According to DFT-PBEsol, MgCd3As8 (C222) has a longitudinal wave velocity of the polycrystalline aggregate of 3.565 km/s, a S-wave velocity of the polycrystalline material of 1.856 km/s and an elastic-constant Debye temperature T_D of 213.1 K.
At the DFT-HSE06 level, Cr1 Mo3 Ru2 (R-3m) shows a longitudinal wave velocity of the polycrystalline aggregate of 6.495 km/s, a S-wave velocity of the polycrystalline material of 3.408 km/s and an elastic-constant Debye temperature T_D of 466.9 K.
At the DFT-PBEsol level, As2 Br3 Sb1 Sr6 (C2/m) shows a longitudinal wave velocity of the polycrystalline aggregate of 3.408 km/s, a S-wave velocity of the polycrystalline material of 1.963 km/s and an elastic-constant Debye temperature T_D of 202.0 K.
According to DFT-HSE06, Br4 F4 K3 Rb1 (Amm2) has a longitudinal wave velocity of the polycrystalline aggregate of 2.960 km/s, a S-wave velocity of the polycrystalline material of 1.386 km/s and an elastic-constant Debye temperature T_D of 157.8 K.
At the DFT-PBEsol level, WTaGeSi3 (Cm) shows a longitudinal wave velocity of the polycrystalline aggregate of 6.436 km/s, a S-wave velocity of the polycrystalline material of 4.014 km/s and an elastic-constant Debye temperature T_D of 543.3 K.
According to PET-MAD-S 1.6 (machine-learned potential), MgZr3C (Pm-3m) has a longitudinal wave velocity of the polycrystalline aggregate of 6.449 km/s, a S-wave velocity of the polycrystalline material of 3.820 km/s and an elastic-constant Debye temperature T_D of 469.3 K.
At the DFT-PBEsol level, Al3 In1 P2 Sb2 (Cm) shows a longitudinal wave velocity of the polycrystalline aggregate of 5.056 km/s, a S-wave velocity of the polycrystalline material of 2.758 km/s and an elastic-constant Debye temperature T_D of 310.5 K.
At the SevenNet-0 (machine-learned potential) level, Mg3 O1 Zn1 (Pm-3m) shows a longitudinal wave velocity of the polycrystalline aggregate of 6.290 km/s, a S-wave velocity of the polycrystalline material of 4.015 km/s and an elastic-constant Debye temperature T_D of 530.1 K.
At the DFT-PBEsol level, Sn1 Ti2 Zn2 (Cmmm) shows a longitudinal wave velocity of the polycrystalline aggregate of 5.384 km/s, a S-wave velocity of the polycrystalline material of 3.042 km/s and an elastic-constant Debye temperature T_D of 398.4 K.
According to DFT-r2SCAN, Fe6Sn3Si2Ge (Immm) has a longitudinal wave velocity of the polycrystalline aggregate of 5.143 km/s, a S-wave velocity of the polycrystalline material of 1.902 km/s and an elastic-constant Debye temperature T_D of 274.9 K.
At the DFT-PBEsol level, atokite (Pd3Sn) shows a longitudinal wave velocity of the polycrystalline aggregate of 4.815 km/s, a S-wave velocity of the polycrystalline material of 2.405 km/s and an elastic-constant Debye temperature T_D of 320.8 K.
According to DFT-PBEsol, Al2 N1 P1 (Pmc2_1) has a longitudinal wave velocity of the polycrystalline aggregate of 8.737 km/s, a S-wave velocity of the polycrystalline material of 4.791 km/s and an elastic-constant Debye temperature T_D of 649.0 K.